When trigonal CsSnO6I (P312, No. 149) is calculated with r²SCAN, the calculated bandgap is 3.08 eV.

We ran vdW-DF-cx on monoclinic V3C2N (C2/m, No. 12) and found that its calculated bandgap is 0.00 eV.

When SrLa2TiO6 (R-3) is calculated with HSE, the calculated bandgap is 4.81 eV.

When monoclinic Ba4AsSe2I (P2/m, No. 10) is calculated with HSE, the calculated bandgap is 0.99 eV.